formula & symmetry & method & result \\
\hline
Sc$_3$ZrRh$_4$ intermetallic & R$\bar{3}$m & DFT-r2SCAN & imaginary part of the interband dielectric function at 3 eV 7.4; imaginary part of the interband dielectric function at 5 eV 13 \\
ScPd$_6$Bi intermetallic & P4/mmm & DFT-r2SCAN & elastic stiffness constant C$_{11}$ 214 GPa; elastic stiffness constant C$_{12}$ 124 GPa; elastic stiffness constant C$_{13}$ 121 GPa; elastic stiffness constant C$_{33}$ 204 GPa; elastic stiffness constant C$_{44}$ 66.8 GPa; elastic stiffness constant C$_{66}$ 69.6 GPa \\